At the WC level, LaIr2Si2 (space group I4/mmm) shows a density of states within about 0.2 eV of the Fermi level of 0.394 states/eV per atom.

According to PBEsol, B2 TiRu (at 3 GPa) (remark: without LO-TO splitting) has a highest zone-center phonon of 238 cm-1.

At the PBEsol+D3(BJ) level, half-Heusler LiAlSi (remark: without LO-TO splitting) shows a highest zone-center phonon of 391 cm-1.

According to PBEsol, ordered Ta0.5Nb0.5P (space group P4/mmm) has a volume of 15.8 Å³/atom.